Computed values

crystal & space group & case & functional & mean outward shift of the defect site's first shell of neighbours [Å] & largest shift of a host atom [Å] \\
\hline
tetragonal GaTiMg$_2$ & P4/mmm & neutral titanium vacancy (VTi), supercell size: 32 atoms & r²SCAN & -0.044 & 0.157 \\
monoclinic GaIn$_5$P$_2$Sb$_4$ & Cm & neutral indium vacancy (VIn) (site 3 of 5), supercell size: 24 atoms & r²SCAN & -0.239 & 0.346 \\